| formula | space group | system | theory | remark | result |
|---|---|---|---|---|---|
| SrAl2S4 (strontium thioaluminate) | Fddd | V_S, 32h site at (0.0, 0.25, 0.67), under the most favorable growth conditions for the defect | r2SCAN with HSE06 band edges | further charges may be stable | formation energy at the VBM for charge state +2 -2.60 eV; formation energy at the VBM for charge state +1 -0.20 eV; formation energy at the VBM for charge state 0 1.77 eV; formation energy at the VBM for charge state -1 5.97 eV; formation energy at the VBM for charge state -2 10.50 eV; formation energy at the VBM for charge state -3 16.04 eV |
| (001) Bi2Pt4Ti3Sb2 surface | I-42m | terminated by half a plane of TiBi2 over 2 Pt, from the bulk band edges | r²SCAN | - | CBM depth below vacuum 3.63 eV |